compound, symmetry, case, method, remark, result
polar orthorhombic hafnium dioxide, "Pca2₁, No. 29", "Zr-vacancy pair (Zr_Hf–V_O), charge -1, spin 1/2, on the O site with 4 Hf at a mean 2.18 Å, about C1 symmetry, nucleus: O with 2 Hf at 2.01 to 2.08 Å and 1 Zr at 2.21 Å, 2.21 Å from the atom with the most spin", PBEsol on HSE06 geometries, the electron may be partly the host's own, "¹⁷O isotropic hyperfine coupling constant -7.03 MHz; axial component of the ¹⁷O hyperfine tensor, (A∥ − A_iso)/2 -3.65 MHz; ¹⁷O nuclear quadrupole coupling e²Qq/h 1.57 MHz; net spin within the atom's Voronoi cell 0.051 electrons"
MgO, Fm-3m, "vanadium (V, which isn't a vacancy) on Mg's site, charge +1, spin 1, about D4h symmetry, nucleus: O with 1 V at 2.02 Å and 5 Mg at 2.13 to 2.21 Å, 2.02 Å from the atom with the most spin, mean of 4 alike", PBEsol on HSE06 geometries, -, "¹⁷O isotropic hyperfine coupling constant 1.65 MHz; axial component of the ¹⁷O hyperfine tensor, (A∥ − A_iso)/2 -2.60 MHz; net spin within the atom's Voronoi cell 0.020 electrons"
sapphire (aluminium oxide), -, "C-Ca pair (C_Al–Ca_Al), charge -3, spin 1/2, about C1 symmetry, nucleus: O with 1 C at 1.46 Å and 3 Al at 1.88 to 2.07 Å, 1.46 Å from the atom with the most spin", DD-PBE0 on HSE06 geometries, -, "¹⁷O isotropic hyperfine coupling constant -17.3 MHz; axial component of the ¹⁷O hyperfine tensor, (A∥ − A_iso)/2 -9.24 MHz; ¹⁷O nuclear quadrupole coupling e²Qq/h -6.31 MHz; net spin within the atom's Voronoi cell 0.051 electrons"
m-zirconium oxide, -, "Al-vacancy pair (Al_Zr–V_O), charge 0, spin 1/2, on the O site with 3 Zr at a mean 2.09 Å, about C1 symmetry, nucleus: O with 1 Al at 1.85 Å and 2 Zr at 2.05 to 2.17 Å, 4.1 Å from the atom with the most spin", PBEsol on HSE06 geometries, -, "¹⁷O isotropic hyperfine coupling constant -8.76 MHz; axial component of the ¹⁷O hyperfine tensor, (A∥ − A_iso)/2 -0.91 MHz; ¹⁷O nuclear quadrupole coupling e²Qq/h -1.14 MHz; net spin within the atom's Voronoi cell 0.021 electrons"
antiferrodistortive strontium titanium oxide, -, "substitutional Tc on the Ti site (Tc_Ti), charge +2, spin 1/2, about C1 symmetry, nucleus: O with 1 Tc at 1.97 Å, 1 Ti at 1.98 Å and 2 Sr at 2.71 to 2.75 Å, 1.97 Å from the atom with the most spin", r2SCAN on HSE06 geometries, some of the distortion may be the host's own; in a test radical the isotropic part was over 25% off the all-electron value, "¹⁷O isotropic hyperfine coupling constant -6.03 MHz; axial component of the ¹⁷O hyperfine tensor, (A∥ − A_iso)/2 -8.56 MHz"
HfZrO4, Pc, "Al on Hf's site next to F on O's site, polar orthorhombic phase, Hf and Zr in alternate (001) planes, charge -1, spin 1/2, on the O site with 2 Hf and 1 Zr at a mean 2.11 Å, about C1 symmetry, nucleus: O with 2 Hf at 2.03 to 2.16 Å and 1 Zr at 2.12 Å, 3.51 Å from the atom with the most spin", r2SCAN on HSE06 geometries, in a test radical the isotropic part was over 25% off the all-electron value, "¹⁷O isotropic hyperfine coupling constant -22.6 MHz; axial component of the ¹⁷O hyperfine tensor, (A∥ − A_iso)/2 -3.46 MHz"
zircon-type hafnium orthosilicate, -, "Si-H pair (Si_Hf–Hᵢ), charge +2, spin 1/2, about C1 symmetry, nucleus: O with 1 Si at 1.64 Å and 2 Hf at 2.16 to 2.23 Å, 2.5 Å from the atom with the most spin", HSE06, -, "¹⁷O isotropic hyperfine coupling constant -20.8 MHz; axial component of the ¹⁷O hyperfine tensor, (A∥ − A_iso)/2 -21.0 MHz; ¹⁷O nuclear quadrupole coupling e²Qq/h 2.17 MHz; asymmetry parameter η 0.79; net spin within the atom's Voronoi cell 0.120 electrons; spin-up minus spin-down s occupation in the atom's PAW sphere 0.003 electrons"
β-gallia, -, "C-Ge pair (C_O–Ge_Ga), charge 0, spin 1/2, on the Ga site with 4 O at a mean 1.84 Å and the O site with 3 Ga at a mean 1.87 Å, about C1 symmetry, nucleus: O with 3 Ga at 1.85 to 1.94 Å, 2.75 Å from the atom with the most spin", PBEsol on HSE06 geometries, -, "¹⁷O isotropic hyperfine coupling constant -27.9 MHz; axial component of the ¹⁷O hyperfine tensor, (A∥ − A_iso)/2 -9.29 MHz; ¹⁷O nuclear quadrupole coupling e²Qq/h 6.10 MHz; net spin within the atom's Voronoi cell 0.063 electrons"
zircon (ZrSiO₄), -, "F-P pair (F_O–P_Si), charge +1, spin 1/2, about Cs symmetry, nucleus: O with 1 P at 1.54 Å and 2 Zr at 2.22 to 2.41 Å, 1.54 Å from the atom with the most spin, mean of 2 alike", HSE06, this charge is never the stable one, "¹⁷O isotropic hyperfine coupling constant -36.3 MHz; axial component of the ¹⁷O hyperfine tensor, (A∥ − A_iso)/2 -15.9 MHz; ¹⁷O nuclear quadrupole coupling e²Qq/h -5.26 MHz; asymmetry parameter η 0.45; net spin within the atom's Voronoi cell 0.088 electrons; spin-up minus spin-down s occupation in the atom's PAW sphere 0.004 electrons"
B4 zinc(II) oxide, -, "N-S pair (N_O–S_O), charge +2, spin 1/2, about C1 symmetry, nucleus: O with 4 Zn at 1.96 to 1.99 Å, 3.05 Å from the atom with the most spin", HSE06, -, "¹⁷O isotropic hyperfine coupling constant -6.96 MHz; axial component of the ¹⁷O hyperfine tensor, (A∥ − A_iso)/2 -4.19 MHz; ¹⁷O nuclear quadrupole coupling e²Qq/h -0.39 MHz; asymmetry parameter η 0.07; net spin within the atom's Voronoi cell 0.024 electrons; spin-up minus spin-down s occupation in the atom's PAW sphere 0.001 electrons"
cubic Y2O3, Ia-3, "Ge on Y's site next to Ge on Y's site, charge +1, spin 1/2, on the Y site with 6 O at a mean 2.28 Å and the Y site with 6 O at a mean 2.28 Å, about C1 symmetry, nucleus: O with 3 Y at 2.17 to 2.23 Å, 2.6 Å from the atom with the most spin", DD-PBE0 on HSE06 geometries, this charge is never the stable one, "¹⁷O isotropic hyperfine coupling constant -43.7 MHz; axial component of the ¹⁷O hyperfine tensor, (A∥ − A_iso)/2 -10.5 MHz; ¹⁷O nuclear quadrupole coupling e²Qq/h -1.98 MHz; net spin within the atom's Voronoi cell 0.079 electrons"
α-quartz silicon dioxide, "P3₂21, No. 154", "Zr-Cu pair (Zr_Si–Cuᵢ), charge 0, spin 1/2, about C1 symmetry, nucleus: O with 1 Si at 1.59 Å and 1 Zr at 1.94 Å, 4.05 Å from the atom with the most spin", r2SCAN on HSE06 geometries, this charge is never the stable one; in a test radical the isotropic part was over 25% off the all-electron value, "¹⁷O isotropic hyperfine coupling constant -13.7 MHz; axial component of the ¹⁷O hyperfine tensor, (A∥ − A_iso)/2 -0.92 MHz"